Simulation summary

TiO (P-62m) was studied in r2SCAN+SOC (remark: doubtful: the average over energy may be far from the value at the Fermi level itself, and can even change the other way), where its near-Fermi-level density of states (DOS, window half-width ≈ 0.4 eV) equals 0.178 states/eV per atom. A magnesium dopant on an indium site in Hf-Pd-In compound HfPd2In (#123) (biaxially strained by +1.6% in the ordered crystal's own (001) plane, 1 out of 8) was studied in SOGGA11, where its near-Fermi-level density of states (DOS, window half-width ≈ 0.4 eV) equals 0.521 states/eV per atom. Within MS-PBEl, a neutral vacant zirconium site in zirconium tantalum telluride Zr3TaTe8 (#166) (24-atom host supercell) is found to have a near-Fermi-level density of states (DOS, window half-width ≈ 0.4 eV) of 0.496 states/eV per atom. A neutral vacant silicon site in vanadium tungsten silicide V6WSi (#200) (32-atom host supercell) was studied in TM, where its near-Fermi-level density of states (DOS, window half-width ≈ 0.4 eV) equals 1.085 states/eV per atom. Within HSE06 hybrid DFT, STeY2 (#160) (remark: doubtful: the average over energy may be far from the value at the Fermi level itself, and can even change the other way) is found to have a near-Fermi-level density of states (DOS, window half-width ≈ 0.4 eV) of 0.245 states/eV per atom. SSe3Sn4Te4 (#8) was studied in HSE06 hybrid DFT, where its near-Fermi-level density of states (DOS, window half-width ≈ 0.4 eV) equals 0.173 states/eV per atom. A neutral vacant phosphorus site (next to 3 Fe and 6 Mn) in Fe2P-type FeMnP (27-atom host supercell) was studied in DFT (PBEsol), where its near-Fermi-level density of states (DOS, window half-width ≈ 0.4 eV) equals 0.828 states/eV per atom, its near-E_F spin polarization equals -5.38 %, its net spin magnetic moment per cell equals 36.99 Bohr magnetons and its largest single-site spin moment (m_max) equals 2.857 Bohr magnetons. Within r2SCAN meta-GGA, YPd5Si (P4/mmm) is found to have a near-Fermi-level density of states (DOS, window half-width ≈ 0.4 eV) of 0.163 states/eV per atom. A calcium dopant on an indium site in L12 InPt3 (#221) (site fraction 1/8) was studied in rMS-RPBEl, where its near-Fermi-level density of states (DOS, window half-width ≈ 0.4 eV) equals 0.693 states/eV per atom. Within r2SCAN meta-GGA, a neutral aluminum antisite on the ruthenium site (next to 8 Al, 1 Co and 5 Ru) in Ru-Co-Cu-Al compound Ru2CoCu2Al5 (#99) (40-atom host supercell) is found to have a near-Fermi-level density of states (DOS, window half-width ≈ 0.4 eV) of 0.237 states/eV per atom, a near-E_F spin polarization of 10.12 %, a net spin magnetic moment per cell of 1.978 Bohr magnetons and a largest single-site spin moment (m_max) of 0.860 Bohr magnetons. Within DFT (PBEsol), a neutral cobalt antisite on the phosphorus site in cobalt molybdenum phosphide CoMoP2 (#194) (32-atom host supercell) is found to have a near-Fermi-level density of states (DOS, window half-width ≈ 0.4 eV) of 0.491 states/eV per atom, a near-E_F spin polarization of -13.46 %, a net spin magnetic moment per cell of 2.461 Bohr magnetons and a largest single-site spin moment (m_max) of 1.654 Bohr magnetons. Within HSE06 hybrid DFT, a neutral Sn vacancy (site 1 of 3) in Ba2Au3Sn4Ge (P-4m2) (30-atom cell) is found to have a near-Fermi-level density of states (DOS, window half-width ≈ 0.4 eV) of 0.336 states/eV per atom. A tin dopant on a silicon site in iron silicide Fe3Si (#225) (site fraction 1/8) was studied in r2SCAN meta-GGA, where its near-Fermi-level density of states (DOS, window half-width ≈ 0.4 eV) equals 0.750 states/eV per atom, its near-E_F spin polarization equals -45.29 % and its largest single-site spin moment (m_max) equals 2.698 Bohr magnetons. A neutral vacant zirconium site (next to 12 Co and 4 Zr) in Zr-Co-Ni compound Zr3Co8Ni (#8) (36-atom host supercell) was studied in DFT (PBEsol) (remark: doubtful: it relaxed to a cell whose proportions differ from the given one's by over 8%), where its near-Fermi-level density of states (DOS, window half-width ≈ 0.4 eV) equals 1.354 states/eV per atom, its near-E_F spin polarization equals -47.54 %, its net spin magnetic moment per cell equals 22.57 Bohr magnetons and its largest single-site spin moment (m_max) equals 1.207 Bohr magnetons. Within DFT (PBEsol), a neutral Fe-on-In antisite in Fe6ZnInN2 (Fm-3m) (40-atom cell) is found to have a near-Fermi-level density of states (DOS, window half-width ≈ 0.4 eV) of 1.026 states/eV per atom, a near-E_F spin polarization of -24.37 %, a net spin magnetic moment per cell of 42.54 Bohr magnetons and a largest single-site spin moment (m_max) of 2.985 Bohr magnetons. the Y-Ga-Bi compound Y10Ga3Bi3 (#189) was studied in SOGGA11, where its near-Fermi-level density of states (DOS, window half-width ≈ 0.4 eV) equals 0.711 states/eV per atom. A neutral vacant cobalt site (site 3 of 3) in W-Rh-Co compound WRhCo2 (#38) (32-atom host supercell) was studied in DFT (PBEsol), where its near-Fermi-level density of states (DOS, window half-width ≈ 0.4 eV) equals 0.817 states/eV per atom, its near-E_F spin polarization equals -4.60 %, its net spin magnetic moment per cell equals 4.03 Bohr magnetons and its largest single-site spin moment (m_max) equals 0.466 Bohr magnetons. A zirconium dopant on a titanium site (13-fold site) in Ti-Mn-Au compound Ti4MnAu3 (#123) (25% Zr doping) was studied in AM05, where its near-Fermi-level density of states (DOS, window half-width ≈ 0.4 eV) equals 1.076 states/eV per atom, its net spin magnetic moment per cell equals 0.098 Bohr magnetons and its largest single-site spin moment (m_max) equals 0.187 Bohr magnetons. Within HSE06 hybrid DFT, Bi3S3Se (#11) is found to have a near-Fermi-level density of states (DOS, window half-width ≈ 0.4 eV) of 0.209 states/eV per atom. the Mn-In-Ga-Al compound Mn6In3GaAl2 (#8) was studied in r2SCAN meta-GGA, where its near-Fermi-level density of states (DOS, window half-width ≈ 0.4 eV) equals 0.576 states/eV per atom, its near-E_F spin polarization equals -46.31 %, its largest single-site spin moment (m_max) equals 3.650 Bohr magnetons and its Mn3Ga2Al–Mn3In2Al mixing energy (Cmmm endmembers as reference) equals 22.33 meV/atom. D022 Al3Ti was studied in DFT (PBEsol), where its near-Fermi-level density of states (DOS, window half-width ≈ 0.4 eV) equals 0.454 states/eV per atom. A niobium dopant on a molybdenum site (next to 8 Mo and 4 Ni) in Mo-Pt-Ni compound Mo6PtNi (#123) (site fraction 1/24) was studied in DFT (PBEsol), where its near-Fermi-level density of states (DOS, window half-width ≈ 0.4 eV) equals 0.895 states/eV per atom. Within DFT-LDA, neutral interstitial gallium in titanium manganese gallium carbide TiMnGaC (#186) (32-atom host supercell) is found to have a near-Fermi-level density of states (DOS, window half-width ≈ 0.4 eV) of 0.603 states/eV per atom, a near-E_F spin polarization of 0.08 % and a largest single-site spin moment (m_max) of 1.467 Bohr magnetons. Within DFT (PBEsol), a niobium dopant on a silicon site in tantalum silicide TaSi2 (#151) (site fraction 1/18) is found to have a near-Fermi-level density of states (DOS, window half-width ≈ 0.4 eV) of 0.344 states/eV per atom. Ag substituting for Pd (next to 12 Pd) in MnPd7 (Fm-3m) (1 in 28) was studied in HSE06 hybrid DFT (remark: not the ground state), where its near-Fermi-level density of states (DOS, window half-width ≈ 0.4 eV) equals 0.510 states/eV per atom, its near-E_F spin polarization equals -63.22 %, its net spin magnetic moment per cell equals 27.34 Bohr magnetons and its largest single-site spin moment (m_max) equals 4.521 Bohr magnetons. A silver dopant on a gold site (site 2 of 2) in Ta-Au compound TaAu4 (#12) (site fraction 1/24) was studied in r2SCAN meta-GGA, where its near-Fermi-level density of states (DOS, window half-width ≈ 0.4 eV) equals 0.608 states/eV per atom. Within HSE06 hybrid DFT, Sr2AgZn4Ga3 (C222) is found to have a near-Fermi-level density of states (DOS, window half-width ≈ 0.4 eV) of 0.365 states/eV per atom. Within HISS, BiSbSc8Te6 (#42) is found to have a near-Fermi-level density of states (DOS, window half-width ≈ 0.4 eV) of 0.395 states/eV per atom. Cd4SSe2SnTe2 (#12) was studied in MS-B86bl, where its near-Fermi-level density of states (DOS, window half-width ≈ 0.4 eV) equals 0.139 states/eV per atom. A tin dopant on an indium site in scandium indium selenide Sc2InSe (#166) (site fraction 1/7) was studied in DFT-LDA, where its near-Fermi-level density of states (DOS, window half-width ≈ 0.4 eV) equals 0.503 states/eV per atom. Within WC, the Zr-In compound ZrIn6 (#225) is found to have a near-Fermi-level density of states (DOS, window half-width ≈ 0.4 eV) of 0.548 states/eV per atom. A molybdenum dopant on an iron site in Sc-Mn-Fe compound ScMnFe4 (#216) (25% Mo doping) was studied in SCAN+rVV10 (remark: doubtful), where its near-Fermi-level density of states (DOS, window half-width ≈ 0.4 eV) equals 0.664 states/eV per atom, its near-E_F spin polarization equals -14.87 %, its net spin magnetic moment per cell equals 7.816 Bohr magnetons and its largest single-site spin moment (m_max) equals 3.675 Bohr magnetons.